Nb2Sn3SSe9 (P3m1), +3% biaxial strain in the (0001) plane / SG4 / mean density of states in a window of roughly ±0.4 eV centred on EF 0.352 states/eV per atom
HfVSb (I4/mmm), +1% biaxial strain in the (110) plane / HSE06 / mean density of states in a window of roughly ±0.2 eV centred on EF 0.380 states/eV per atom / E(ε) − E(0) 4.132 meV atom⁻¹ / average of the two in-plane principal stresses (tension taken as positive) 3.406 GPa
Pb4Al6O12Te (I-43m) / PBEsol0 / calculated minimum direct band gap 3.832 eV
Sr4Pd8Bi3Sb (Fmm2), +3% biaxial strain in the (010) plane, other dimensions held / PBEsol / mean density of states in a window of roughly ±0.4 eV centred on EF 0.453 states/eV per atom / E(ε) − E(0) 14.74 meV atom⁻¹ / average of the two in-plane principal stresses (tension taken as positive) 3.078 GPa
Ga4AlN2As3 (R3m), at 5 GPa / MS-B86bl / mean density of states in a window of roughly ±0.2 eV centred on EF 0.061 states/eV per atom
NbIr3Al2 (P4/mmm) / HSE06 (remark: doubtful: it includes the strain energy of another functional's geometry) / formation enthalpy -1.08 eV/atom
KAuSe2 (P4/mbm) / r²SCAN / calculated energy gap 1.02 eV
Cu4In3 (I4/mmm) / MACE-MPA-0 (machine-learned potential) / lowest q = 0 optical phonon frequency ν_opt (minus sign if imaginary) 27.92 1/cm
Ba3Ta2CrO9 (P-3m1), +2% uniaxial strain along [0001], other dimensions held / PBEsol / mean density of states in a window of roughly ±0.4 eV centred on EF 0.144 states/eV per atom / degree of spin polarisation around EF -70.38 % / largest local spin magnetic moment μ_spin 2.074 Bohr magnetons / E(ε) − E(0) 4.838 meV atom⁻¹ / uniaxial normal stress (compression negative) 5.845 GPa
Zr5TaRu8Ga2 (P2/m) / r²SCAN / shortest bond length from Ta to its first coordination sphere 2.678 Å / longest Ta bond length in the first coordination shell 2.728 Å
SrPd2CdAl (I-4m2) / PET-OMat-S (machine-learned potential) / lowest q = 0 optical phonon frequency ν_opt (minus sign if imaginary) 66.17 1/cm
Mg3HgTi4N8 (P1) / PET-MAD-S 1.6 (machine-learned potential) (remark: without LO-TO splitting) / highest-frequency Γ mode without LO–TO splitting 755 1/cm
C2N4O4Se3 (C2/c), on the lattice of C2N4O4S3 / r2SCAN+D3(BJ)-ATM / hole effective mass mh* harmonically averaged over directions 2.872 m_0
RuO4 (C2/c), -2% biaxial strain in the (100) plane / r2SCAN+D3(BJ) / a-axis lattice constant 9.195 Å / cell length b 4.221 Å / c-axis length 8.105 Å / mass density 3.878 g/cm^3 / average distance from each atom to its closest neighbor 1.688 Å / shortest bond length from Ru to its first coordination sphere 1.688 Å [experiment: unstrained RuO4 (monoclinic, C2/c): density 3.29 g/cm³ (298 K)]
kyanite (Al2SiO5) (P-1), -3.6% biaxial strain in the (100) plane, other dimensions held / PBEsol / calculated energy gap 6.16 eV [experiment: unstrained Al2SiO5 (kyanite, P-1): band gap 9.4 eV (300 K, normal-incidence specular reflectance)]
InAl3N3Sb (Cm) / MS-PBEl / cell volume per atom 16.2 Å^3/atom